DFT results

formula	space group	system	functional	remark	net spin on the atom (in its Voronoi cell) [electrons]
m-zirconium(IV) oxide	-	defect pair of fluorine on the oxygen site and carbon on the oxygen site, charge 0, spin 1/2, on the O site with 4 Zr at a mean 2.21 Å and the O site with 3 Zr at a mean 2.09 Å, about C1 symmetry, nucleus: Zr with 6 O at 2.07 to 2.33 Å and 1 C at 2.20 Å, 2.2 Å from the atom with the most spin	PBEsol on HSE06 geometries	this charge is never the stable one	0.008
zincblende carborundum	-	defect pair of a carbon vacancy defect and phosphorus on the silicon site, 3C polytype, charge +2, spin 1/2, about C3v symmetry, nucleus: C with 1 P at 1.82 Å and 3 Si at 1.91 Å, 1.82 Å from the atom with the most spin, mean of 3 alike	r2SCAN on HSE06 geometries	-	0.050
monoclinic hafnium(IV) oxide	P2_1/c, no. 14	defect pair of fluorine on the oxygen site and calcium on the hafnium site, charge 0, spin 1/2, on the O site with 3 Hf at a mean 2.08 Å, about C1 symmetry, nucleus: F with 2 Hf at 2.09 to 2.22 Å and 1 Ca at 2.23 Å, part of the defect, 2.94 Å from the atom with the most spin	PBEsol on HSE06 geometries	this charge is never the stable one	0.001
C	Fd-3m	Au on C's site, charge -2, spin 1/2, about Cs symmetry, nucleus: Au with 7 C at 1.91 to 2.53 Å, part of the defect, 1.92 Å from the atom with the most spin	PBEsol on HSE06 geometries	-	0.236
gallium monophosphide	-	germanium on the phosphorus site, charge 0, spin 1/2, about C1 symmetry, nucleus: P with 4 Ga at 2.36 to 2.38 Å, 3.89 Å from the atom with the most spin	PBEsol on HSE06 geometries	sensitive to the k-mesh	0.045
zinc monoxide	-	defect pair of indium on the zinc site and copper on the zinc site, charge +1, spin 1/2, about C1 symmetry, nucleus: Cu with 4 O at 1.91 to 2.14 Å, part of the defect and with the most spin	PBEsol on HSE06 geometries	-	0.579
germanium	-	cobalt on a lattice site, at the measured lattice, charge -2, spin 3/2, about Td symmetry, nucleus: Ge with 1 Co at 2.35 Å and 3 Ge at 2.45 Å, 2.35 Å from the atom with the most spin, mean of 4 alike	PBEsol on HSE06 geometries	-	0.068
elemental silicon	-	defect pair of the chromium interstitial and gold on a lattice site, charge 0, spin 3/2, about C3v symmetry, nucleus: Si with 4 Si at 2.32 to 2.35 Å, 4.83 Å from the atom with the most spin, mean of 3 alike	r2SCAN on HSE06 geometries	may be spin-contaminated; sensitive to the k-mesh	0.008